Calculated properties

CaCdSi2P4 in Pc, (010) surface by r²SCAN → surface energy 0.64 J/m²
Mn3In2Cl8 in R-3m by r2SCAN+rVV10 → magnetization M 0.00 μB per atom
Zr<sub>4</sub>Pt<sub>4</sub>In<sub>3</sub>Te in P-43m, No. 215 by r²SCAN → shear modulus μ 38 GPa, elastic modulus (E) 103 GPa
SrY<sub>2</sub>Zr<sub>6</sub>N<sub>9</sub> in P-31m, No. 162 by r²SCAN → heat of formation -1.85 eV per atom